Within rev-vdW-DF2, the reaction (CH3)2NNH2* → N(CH3)2* + NH2* on Mo(110) precovered with 2.3 (Cp) per nm² (1.75 nm² cell) (remark: this method missed its lab check on clean surfaces' barriers; the clean surface's cell may differ in width) is found to have a ΔΔE_TS (covered − clean, each vs. gas phase) of 0.51 eV. Within r2SCAN+rVV10//rev-vdW-DF2, HCHO* → CH2* + O* on acac-precovered Ir(111) (3.1 acac/nm²) (1.61 nm² cell, acac: acetylacetonate) (remark: the same calculation in rev-vdW-DF2 missed its lab check on clean surfaces' barriers; the layer has a lower arrangement that the search missed; the barrier may be too high, as the path starts above the reactants' lowest state; the search may have missed a lower arrangement of the layer; the clean surface's cell may differ in width) is found to have a ΔΔE_TS (covered − clean, each vs. gas phase) of 0.71 eV. the reaction SiH3CH3* → SiH2CH3* + H* on Ni/Si-terminated NiSi(111) precovered with 6.9 Cl per nm² (1.16 nm² cell) was studied in RPBE//rev-vdW-DF2 (remark: the saddle has no imaginary mode on a rigid slab; the surface itself rearranges; it binds differently on the clean surface), where its ΔΔE_TS (covered − clean, each vs. gas phase) equals 0.51 eV. the reaction CH3OH* → CH3O* + H* on Rh(211) precovered with 1.7 acac per nm² (1.78 nm² cell, acac: acetylacetonate) was studied in RPBE//rev-vdW-DF2 (remark: the barrier may be too high, as the path starts above the reactants' lowest state; the clean surface's cell may differ in width), where its ΔΔE_TS (covered − clean, each vs. gas phase) equals 0.22 eV. Within RPBE//rev-vdW-DF2, the reaction HCOOH* → CHOH* + O* on Ru(10-15) precovered with 1.2 DMPD per nm² (1.69 nm² cell, dmpd: 2,4-dimethylpentadienyl) (remark: the clean surface was searched harder than the layer; the clean surface's cell may differ in width) is found to have a ΔΔE_TS (covered − clean, each vs. gas phase) of 0.04 eV. Within rev-vdW-DF2, MoF6* → MoF5* + F* on I-precovered, Si-terminated tetragonal MoSi2(112) (4.8 I/nm²) (supercell area of 1.24 nm²) (remark: this method missed its lab check on clean surfaces' barriers; the surface itself rearranges; the layer rearranges into a higher form than its reference, and a lower one may exist; the clean surface's value is doubtful) is found to have a ΔΔE_TS (covered − clean, each vs. gas phase) of 1.35 eV. Within r2SCAN+rVV10//rev-vdW-DF2, the reaction Cu(hfac)(cod)* → Cu(cyclo[CH2CH2CHCHCH2CHCHCH])(hfac)* + H* on Al-terminated θ-CuAl2(001) precovered with 3.8 CH3 per nm² (1.83 nm² cell, cod: 1,5-cyclooctadiene, hfac: hexafluoroacetylacetonate) (remark: the same calculation in rev-vdW-DF2 missed its lab check on clean surfaces' barriers; the surface itself rearranges; the search may have missed a lower arrangement of the layer; the clean surface's value is doubtful) is found to have a ΔΔE_TS (covered − clean, each vs. gas phase) of 0.12 eV. Within r2SCAN+rVV10//rev-vdW-DF2, SiH3CH3* dissociation to CH3* and SiH3* on the Si-terminated NbSi2(10-12) surface at a precoverage of 16.9 Nb nm⁻² (supercell area of 1.53 nm²) (remark: the same calculation in rev-vdW-DF2 missed its lab check on clean surfaces' barriers; the surface itself rearranges; the layer rearranges into a lower form than its reference; the layer is metastable; the clean surface was searched harder than the layer; only an estimate, as no saddle converged) is found to have a ΔΔE_TS (covered − clean, each vs. gas phase) of -2.53 eV. Within optB88-vdW//rev-vdW-DF2, SiH2Cl2* → SiH2Cl* + Cl* on F-precovered, Si-terminated Mo3Si(110) (14.8 F/nm²) (supercell area of 1.35 nm²) (remark: the same calculation in rev-vdW-DF2 missed its lab check on clean surfaces' barriers; the layer has a lower arrangement that the search missed; the surface itself rearranges; counts from the reactant's rearranged layer; the top may be too high, as its layer is in a higher form than the reactant's; may include a further rebuilding of the surface; it binds differently on the clean surface) is found to have a ΔΔE_TS (covered − clean, each vs. gas phase) of 3.12 eV. the reaction Ti(CH3)Cl3* → TiCl3* + CH3* on Al-terminated Al3Ti(110) precovered with 10.7 C per nm² (1.4 nm² cell) was studied in optB88-vdW//rev-vdW-DF2 (remark: the same calculation in rev-vdW-DF2 missed its lab check on clean surfaces' barriers; the layer has a lower arrangement that the search missed; the surface itself rearranges; counts from the reactant's rearranged layer; the top may be too high, as its layer is in a higher form than the reactant's; may include a further rebuilding of the surface; the clean surface was searched harder than the layer), where its ΔΔE_TS (covered − clean, each vs. gas phase) equals -1.81 eV. the surface reaction SiH2Cl2* → SiHCl2* + H* over MnP-structured RhSi(011), Si-terminated, axes b < a < c, with a preadsorbed F density of 10.1 per nm² (supercell area of 1.58 nm²) was studied in optB88-vdW//rev-vdW-DF2 (remark: the same calculation in rev-vdW-DF2 missed its lab check on clean surfaces' barriers; the layer has a lower arrangement that the search missed; the surface itself rearranges; counts from the reactant's rearranged layer; may include a further rebuilding of the surface; it binds differently on the clean surface), where its ΔΔE_TS (covered − clean, each vs. gas phase) equals 0.07 eV. Within rev-vdW-DF2, Si2H6* → SiH3SiH2* + H* on Br-precovered, Si-terminated TaSi2(10-12) (7.9 Br/nm²) (supercell area of 1.53 nm²) (remark: this method missed its lab check on clean surfaces' barriers; the layer has a lower arrangement that the search missed; the saddle has no imaginary mode on a rigid slab; the surface itself rearranges; the layer rearranges into a higher form than its reference, and a lower one may exist; may include a further rebuilding of the surface; DFT didn't follow the whole path; it binds differently on the clean surface; the clean surface's value is doubtful) is found to have a ΔΔE_TS (covered − clean, each vs. gas phase) of 1.97 eV. Within rev-vdW-DF2, SiHCl3* → SiCl3* + H* on Cl-precovered, Si-terminated NiSi2(111) (8.7 Cl/nm²) (supercell area of 1.15 nm²) (remark: this method missed its lab check on clean surfaces' barriers; the barrier may be too high, as the path starts above the reactants' lowest state; the surface itself rearranges; the layer rearranges into a higher form than its reference, and a lower one may exist; it binds differently on the clean surface) is found to have a ΔΔE_TS (covered − clean, each vs. gas phase) of 2.18 eV. Within rev-vdW-DF2, SiH2I2* → SiHI2* + H* on Br-precovered, Si-terminated tetragonal WSi2(112) (6.4 Br/nm²) (supercell area of 1.24 nm²) (remark: this method missed its lab check on clean surfaces' barriers; the layer has a lower arrangement that the search missed; the surface itself rearranges; the layer rearranges into a higher form than its reference, and a lower one may exist; it binds differently on the clean surface) is found to have a ΔΔE_TS (covered − clean, each vs. gas phase) of 1.71 eV. Within RPBE//rev-vdW-DF2, the reaction Co(iPr-dad)2* → Co(iPr-dad)* + iPr-dad* on Si-terminated CoSi2(111) precovered with 5.4 Cl per nm² (1.49 nm² cell, iPr-dad: 1,4-diisopropyl-1,4-diazabutadiene) (remark: DFT didn't follow the whole path; it binds differently on the clean surface) is found to have a ΔΔE_TS (covered − clean, each vs. gas phase) of 1.09 eV. the reaction Si3H8* → SiH3SiH2SiH2* + H* on Si-terminated C54-TiSi2(111) precovered with 1.7 C6H6 per nm² (1.82 nm² cell) was studied in optB88-vdW//rev-vdW-DF2 (remark: the same calculation in rev-vdW-DF2 missed its lab check on clean surfaces' barriers; the saddle is mainly another motion than the bond's breaking; the clean surface's cell may differ in width), where its ΔΔE_TS (covered − clean, each vs. gas phase) equals -0.47 eV.